DFT results

Task: estimate the TPSS result for Hf2RuPdP2 [P-4m2].
Answer: hole effective mass (harmonic mean over directions) 0.623 m₀

Task: estimate the TASK result for C6H2I2N2O [P212121] (remark: doubtful).
Answer: m_e* 7.23 m₀

Task: estimate the PET-OMat-S (machine-learned potential) result for PdNi2CuIn2 [Cmmm].
Answer: bulk modulus B_0 104 GPa

Task: estimate the DFT-HSE06 result for PbMgSe2 [R-3m] (P-1 ordered phase, 50% dissimilar pairs).
Answer: computed E_g 1.2 eV

Q: What does PET-OMat-S (machine-learned potential) give for MoSi7C8 [P3m1]?
A: The polycrystalline shear modulus in the Voigt-Reuss-Hill approximation is 131.7 GPa, the Young's modulus E in the Hill approximation is 326.5 GPa, the stiffness matrix element C11 is 421.8 GPa, the stiffness matrix element C12 is 116.5 GPa, the stiffness matrix element C13 is 82.89 GPa and the stiffness matrix element C33 is 475.6 GPa.

Task: estimate the HSE12s+SOC result for ordered Ca5N2Se0.5S1.5 [P1].
Answer: m_e* 0.35 m₀

Q: What does DFT-PBEsol give for ZrV2C [Cmcm] (+2.4% biaxial strain in the (010) plane, other dimensions held)?
A: The DOS within ~0.2 eV of E_F is 0.776 states/eV per atom, the total energy per atom referenced to zero strain is 21.89 meV/atom and the mean in-plane stress (negative in compression) is 11.21 GPa.

Q: What does DFT-PBEsol give for HfTi2C4 [Immm] (same cell size and shape as HfTi2B4)?
A: The computed E_g is 0.0 eV.

Task: estimate the GFN1-xTB (tight binding) result for W3NbSe8 [P-6m2].
Answer: bulk modulus B_0 54 GPa

Task: estimate the PET-OMat-S (machine-learned potential) result for Ru5Co7 [P3m1].
Answer: cell volume per atom 12 Å³/atom

Q: What does DFT-HSE06 give for UCuGe [P-6m2]?
A: The net magnetic moment μ is 0.9 Bohr magnetons per atom.

Task: estimate the DFT (LDA) result for NaZnAs [P63/mmc].
Answer: computed E_g 0.2 eV

Task: estimate the LAK result for CaPtN [P42/mmc].
Answer: DOS within ~0.2 eV of E_F 0.293 states/eV per atom

In experiments on CuAl (C2/m), the formation enthalpy is -9.5 kcal/mol, or -0.206 eV/atom (298 K).
Q: What does PET-OMat-S (machine-learned potential) give for CuAl [Cmcm]?
A: The heat of formation is -0.2 eV atom⁻¹.

Q: What does DFT (LDA) give for Li10Zn4O9 [P42/nmc] (+1% biaxial strain in the (001) plane)?
A: The computed E_g is 2.5 eV.

Task: estimate the MACE-MPA-0 (machine-learned potential) result for RuInO4 [P21/c].
Answer: cell volume per atom 12 Å³/atom